compound	case	theory	remark	Si-F distance at the transition state (a bond that the reaction forms) [Å]	transition-state O-H distance, shorter of the two bonds made [Å]	O···H distance in the TS, longer of the two bonds that form [Å]	scissile F–H bond length in the transition structure [Å]	scissile O–H bond length in the transition structure [Å]	scissile Si–O bond length in the transition structure [Å]
amorphous SiO2 bearing 2.1 trimethylsiloxy groups and 2.1 OH groups per nm²	etch step (*O)3Si(OSi(CH3)3) + HF(g) + H2O(g) → (*O)2SiF(OSi(CH3)3) + *OH + H2O(g) (HF breaking the Si-O back bond, with H2O as the proton's relay), at the Si that starts bonded to O at 1.59, O at 1.61, O at 1.65 and O at 1.65 Å, whose 1.61 Å bond breaks, 1.45 nm² cell	r2SCAN+rVV10	one patch of a glass that a learned potential made; one site of one small amorphous model; the saddle covers only part of the step	1.75	0.99	1.29	1.77	1.16	1.74